First-principles data

La2Y3LiS8 [P1] by r²SCAN+SOC (remark: doubtful: the cell and its end members may not have kept one structure) -> E_mix (ref. La₅LiS₈ and Y₅LiS₈, both I4̄) 15.13 meV atom⁻¹
tetragonal RuLaGeN [P4/nmm] by GGA-PBEsol -> elastic tensor component C33 272.2 GPa, elastic tensor component C44 67.02 GPa, Poisson's ratio (Hill) 0.329, isotropic aggregate VP 5.259 km s⁻¹, transverse wave speed cT in a polycrystalline solid 2.658 km s⁻¹, elastic-constant Debye temperature TD 344.9 K